{"compound": "BaMn2Co4Ge2", "space_group": "P4/mmm", "method": "r2SCAN, for its lowest face", "surface energy [J/m²]": 0.65, "work function [eV]": 1.26}
{"compound": "cubic PtBaSi", "space_group": "P2_13", "method": "r2SCAN, for its lowest face", "surface energy [J/m²]": 0.91, "work function [eV]": 2.08}
{"compound": "monoclinic Ta2Ti2Al3La4Ba2CsO22", "space_group": "P2_1/c", "method": "r2SCAN, for its lowest face", "surface energy [J/m²]": 0.29, "ionisation energy of the face [eV]": 3.64}
{"compound": "monoclinic ordered Hg0.8Cd0.2Te", "space_group": "P2_1", "method": "r2SCAN+rVV10, for its lowest face", "surface energy [J/m²]": 0.08, "ionisation energy of the face [eV]": 5.12}
{"compound": "orthorhombic GaTi4ZrHfCsSi9Te2", "space_group": "Pmmm", "method": "r2SCAN+rVV10, for its lowest face", "surface energy [J/m²]": 0.26, "work function [eV]": 2.09}
{"compound": "NaGa3Te5", "space_group": "P213", "method": "r2SCAN+rVV10, for its lowest face", "surface energy [J/m²]": 0.32}
{"compound": "Ir11Pt2CdSn12Bi2", "space_group": "P-3m1", "method": "r2SCAN, for its lowest face", "surface energy [J/m²]": 0.36, "work function [eV]": 4.24}
{"compound": "monoclinic Au21Ag2Ba4Cs2", "space_group": "C2/m", "method": "r2SCAN, for its lowest face", "surface energy [J/m²]": 0.05}
{"compound": "tetragonal Pb2Nb4Ta19", "space_group": "P4/mmm", "method": "r2SCAN, for its lowest face", "surface energy [J/m²]": 0.36, "work function [eV]": 4.16}
{"compound": "monoclinic MgSr2N2", "space_group": "P2_1/m", "method": "r2SCAN+rVV10, for its lowest face", "surface energy [J/m²]": 0.66, "ionisation energy of the face [eV]": 2.12}
{"compound": "tetragonal MgCu2GeSe4", "space_group": "I-42m", "method": "r2SCAN, for its lowest face", "surface energy [J/m²]": 0.33, "ionisation energy of the face [eV]": 5.01}
{"compound": "monoclinic ZrO2", "space_group": "P21/c", "method": "r2SCAN, for its lowest face", "surface energy [J/m²]": 1.16, "ionisation energy of the face [eV]": 6.83}
{"compound": "monoclinic Sn9HgSe18", "space_group": "C2/m", "method": "r2SCAN+rVV10, for its lowest face", "surface energy [J/m²]": 0.12, "ionisation energy of the face [eV]": 5.55}
{"compound": "tetragonal Rh7AsP3", "space_group": "I4/mmm", "method": "r2SCAN, for its lowest face", "surface energy [J/m²]": 0.28}
{"compound": "monoclinic ZrScLa2N4", "space_group": "P2/m", "method": "r2SCAN, for its lowest face", "surface energy [J/m²]": 0.85, "work function [eV]": 1.81}
{"compound": "La11Cr4ThN20", "space_group": "C2", "method": "r2SCAN, for its lowest face", "surface energy [J/m²]": 1.17, "work function [eV]": 1.42}